Task: estimate the ωB97M-V//ωB97X-D3(BJ) result for gaseous PCl2(hmds) (name: (bis(trimethylsilyl)amino)dichlorophosphine).
Answer: Cl(3p) character of the hole left by vertical ionisation 34 %, P(3p) character of the hole left by vertical ionisation 31 %, P(3s) character of the hole left by vertical ionisation 17 %, N(2p) character of the hole left by vertical ionisation 9 % and rms radius of the hole orbital for vertical ionization 2.0 Å